Calculated properties

We ran PBEsol on tetragonal TiPdNi2Ge2 (P4mm) and found that its speed of sound (shear waves, polycrystal) is 2.215 km/s and its elastic-constant Debye temperature TD is 312.1 K. We ran PET-MAD-S 1.6 (machine-learned potential) on WHf3S4Se4 (Cc) and found that its speed of sound (shear waves, polycrystal) is 1.927 km/s and its elastic-constant Debye temperature TD is 223.8 K. When hexagonal Mn4CuC2As (P-6m2) is calculated with PBEsol, the speed of sound (shear waves, polycrystal) is 3.312 km/s and the elastic-constant Debye temperature TD is 501.2 K. We ran r2SCAN on orthorhombic SiGe (Pnnm) and found that its speed of sound (shear waves, polycrystal) is 4.026 km/s and its elastic-constant Debye temperature TD is 477.3 K. We ran PET-OMat-S (machine-learned potential) on triclinic CuTaVO6 (P-1) (P-1 order with 67% unlike pairs) (remark: not the ground state) and found that its speed of sound (shear waves, polycrystal) is 2.876 km/s and its elastic-constant Debye temperature TD is 415.5 K. When triclinic CaMn2NbO6 (P1) is calculated with r2SCAN, the speed of sound (shear waves, polycrystal) is 3.444 km/s and the elastic-constant Debye temperature TD is 503.9 K. We ran r2SCAN on orthorhombic CuCoSnS4 (Imma) and found that its speed of sound (shear waves, polycrystal) is 3.240 km/s and its elastic-constant Debye temperature TD is 411.0 K. We ran r2SCAN on PtNi3 (I4/mmm) and found that its speed of sound (shear waves, polycrystal) is 2.691 km/s and its elastic-constant Debye temperature TD is 393.1 K.